Calculated properties

## trigonal CsMgSbCl6 in P312, no. 149
DFT-PBEsol results
G_VRH: 5.33 GPa
VRH Young's modulus: 14.35 GPa
C11: 27.72 GPa
C12: 16.71 GPa
C13: 10.79 GPa

## tetragonal Sr2BaGa in P4mm, no. 99
SevenNet-0 (machine-learned potential) results
G_VRH: 7.58 GPa
VRH Young's modulus: 19.96 GPa
C11: 28.93 GPa
C12: 10.54 GPa
C13: 14.25 GPa
C33: 28.06 GPa

## Hf3V2In in Cmmm
MACE-MPA-0 (machine-learned potential) results
G_VRH: 42.38 GPa
VRH Young's modulus: 111.5 GPa
isotropic Poisson ratio (VRH): 0.316
aggregate compressional wave velocity V_P: 3.812 km/s
aggregate shear-wave velocity V_S: 1.977 km/s
Debye temperature from elastic constants: 246.0 K

## tetragonal RbScO2 in I-42d, no. 122
MACE-MPA-0 (machine-learned potential) results
G_VRH: 15.74 GPa
VRH Young's modulus: 42.75 GPa
C11: 92.34 GPa
C12: 37.07 GPa
C13: 43.46 GPa
C33: 47.65 GPa